BaYCuTe3 (130) surface [#63], Cu-terminated, with Ba beneath / r²SCAN+rVV10 / Δz of surface Cu (positive away from the slab center) -0.64 Å
Lu3Ga5O12 [#230], Ga-on-Lu antisite (Ga_Lu) / r²SCAN with HSE06 band edges (remark: further charges may be stable) / full width at half maximum of the emission band at 300 K for electron capture at charge +1 0.66 eV
Co2B [#140], isolated Ni impurity / r2SCAN meta-GGA (remark: it replaces Co) / enthalpy of solution at saturation 0.18 eV / volume change 0.0 Å³ per solute atom / magnetic moment m of the solute 0.4 μ_B
Y2Se3 (010) surface [#70], Y2Se3-terminated, with Y2Se3 beneath, from the bulk band edges / r²SCAN+rVV10 / ionization potential (IP) 5.58 eV
BaMgO2 [#129], Ba-site La (La_Ba) / DD-RSH-CAM / ε(+1/0) − Ev 5.65 eV / Ec − ε(+1/0) 0.02 eV
BaRuRhGe2 (101) surface [#119], terminated by a half-occupied layer of Ba, with Ru beneath and, on the other side, terminated by a half-occupied layer of Ba, with Rh beneath / r2SCAN meta-GGA / surface energy averaged over both terminations 1.46 J/m² / directionally averaged mean tensile surface stress f 0.8 N/m
GeSSe (Se fraction 0.375) [#62], disordered solid solution / r²SCAN+rVV10 / avg. NN spacing (Ge–S) 2.43 Å / avg. NN spacing (Ge–Se) 2.55 Å
NaZnPO4 [#14], Zn-site Li (Li_Zn) / r²SCAN with HSE06 band edges (remark: further charges may be stable) / unpaired electron count at charge 0 1 / unpaired electron count at charge -1 0.00
InAsS4 [#82], As-site Si (Si_As), in the growth that favours it most / r²SCAN+rVV10 with HSE06 band edges / defect formation energy with EF halfway between the VBM and CBM 0.05 eV
wurtzite AlN [#186], B-B pair (B_Al–B_Al) / PBE0 / ε(+1/0) − Ev 1.71 eV
CaCu5-type LaCo5 (10-11) surface, Co-terminated, with LaCo2 beneath / r2SCAN meta-GGA / WF 3.55 eV
SrCa(CO3)2 [Pmc21], (010) surface, ending in O over C, from the bulk band edges / r2SCAN meta-GGA / CBM depth below vacuum 1.57 eV
Ca2Ge7O16 [P-4b2], Sb on Ge's site, site 8i at 0.07 0.19 0.49 / r²SCAN with HSE06 band edges (remark: further charges may be stable) / ZPL (h⁺ capture at q = -1) 3.65 eV / Franck–Condon shift for hole capture at charge -1 1.54 eV / average phonon energy for hole capture in charge state -1 54 meV / lower limit of the Huang-Rhys parameter for hole capture at q = -1 28.6 / crossing-point barrier for nonradiative multiphonon hole capture by the center in charge state -1 0.73 eV / peak photon energy emitted if hole capture by the -1 charge state is radiative 2.11 eV
NpB2C [#166] / r2SCAN meta-GGA / ΔEf -0.51 eV/atom
LiGeSe2 [#2], Se-site Br (Br_Se), site 2i at 0.26 0.66 0.07, in the growth that favours it most / r²SCAN with HSE06 band edges (remark: further charges may be stable) / defect formation energy with EF halfway between the VBM and CBM 0.68 eV
AgZn2InS4 [#121], In-site Sn (Sn_In), in the growth that favours it most / r²SCAN with HSE06 band edges (remark: further charges may be stable) / defect formation energy at the valence band maximum (q = +1) -0.79 eV / defect formation energy at the valence band maximum (q = -1) 3.07 eV
HfZrO4 [#7], Ga-La pair (Ga_Hf–La_Hf), an ordered alloy / HSE06 hybrid DFT (remark: the host may rearrange around Ga_Hf–La_Hf(+1); a lower state of Ga_Hf–La_Hf(+1) may be missing) / net magnetic moment of the defect with charge +1 1 μ_B
Ca2InN (021) surface [#63], terminated by a half-occupied layer of Ca, with N beneath / r2SCAN meta-GGA / Δz of surface Ca (positive away from the slab center) -0.08 Å
BaCo2(AsO4)2 (0001) surface [#148], terminated by a half-occupied layer of Ba, with O beneath / r²SCAN+U / on-site magnetic moment μ of the outermost Co atoms 2.60 μ_B
kieserite (MgSO4·H2O), Mg-site vacancy (V_Mg) / r²SCAN with HSE06 band edges / ZPL (e⁻ capture at q = -1) 4.73 eV / Franck–Condon relaxation energy on electron trapping by the -1 charge state 1.61 eV / average phonon energy ⟨ħω⟩ for electron trapping at a defect of charge -1 99 meV / S (Huang–Rhys, lower bound) for e⁻ capture at q = -1 16.3 / classical activation energy for non-radiative electron capture by a centre of charge -1 1.52 eV / luminescence band maximum for radiative capture of an electron by the defect with charge -1 3.12 eV
SrNi2(AsO4)2 [R-3], (01-12) surface, ending in O over Ni / r²SCAN+U / E − E_VBM of occupied surface states 0.19 eV / onset of empty surface states below the bulk CB edge 0.44 eV / mean in-plane tensile surface stress 0.9 N/m
BaCaMgF6 (10-11) surface [#163], F-terminated, with F and Ca beneath, from the bulk band edges / r2SCAN meta-GGA / ionization potential (IP) 8.24 eV
Ba2ZnSb2 [#72], Zn-site vanadium / r²SCAN+rVV10 with HSE06 band edges / unpaired electron count at charge +1 2 / unpaired electron count at charge 0 3
ScPt2Si (001) surface [#63], ScSi-terminated, with Pt beneath / r2SCAN meta-GGA / WF 4.01 eV